Calculated properties

1. tungsten vanadium nitride (W2VN3) in Immm, orthorhombic: PBE (remark: not the ground state) electronic DOS in a window of about ±0.2 eV centered on the Fermi energy 0.664 states/eV per atom, spin polarisation in the vicinity of the Fermi level 33.06 %, highest spin moment of any atom 1.379 μB
2. In-Bi compound In3Bi in Fm-3m, cubic, on the lattice of Li3Bi: PW91 (remark: doubtful) electronic DOS in a window of about ±0.2 eV centered on the Fermi energy 0.510 states/eV per atom, mean Fermi velocity ⟨vF⟩ 11.10 10⁵ m/s
3. W-Mo compound W5Mo2 in I4/mmm, tetragonal: PBEsol electronic DOS in a window of about ±0.2 eV centered on the Fermi energy 0.520 states/eV per atom
4. B2 ZrRu, at 2 GPa: WC electronic DOS in a window of about ±0.2 eV centered on the Fermi energy 0.304 states/eV per atom
5. SrMnSi2 in I4/mmm: LDA electronic DOS in a window of about ±0.2 eV centered on the Fermi energy 0.664 states/eV per atom, spin polarisation in the vicinity of the Fermi level -26.91 %, highest spin moment of any atom 1.972 μB
6. B2 MgAg in Pm-3m: PW91 electronic DOS in a window of about ±0.2 eV centered on the Fermi energy 0.294 states/eV per atom, mean Fermi velocity ⟨vF⟩ 12.81 10⁵ m/s, arithmetic mean of the Voigt and Reuss shear moduli 27.38 GPa, Young's modulus E in the Hill approximation 72.00 GPa, C11 80.17 GPa, C12 57.06 GPa [expt.: C11 85 GPa, C12 56 GPa (B2, single crystal, 298 K)]
7. tetragonal LaC2 in I4/mmm, tetragonal, +0.8% uniaxial strain along [001]: PBE electronic DOS in a window of about ±0.2 eV centered on the Fermi energy 0.355 states/eV per atom, mean Fermi velocity ⟨vF⟩ 7.012 10⁵ m/s, elastic strain energy 1.133 meV per atom, uniaxial stress (+ tensile, − compressive) 2.532 GPa
8. cerium ruthenium silicide (CeRu2Si2) in I4/mmm, tetragonal, -1% biaxial strain in the (100) plane: PBEsol electronic DOS in a window of about ±0.2 eV centered on the Fermi energy 1.097 states/eV per atom, spin polarisation in the vicinity of the Fermi level 9.72 %, highest spin moment of any atom 0.099 μB, elastic strain energy 2.208 meV per atom, average of the two in-plane principal stresses (tension taken as positive) -2.284 GPa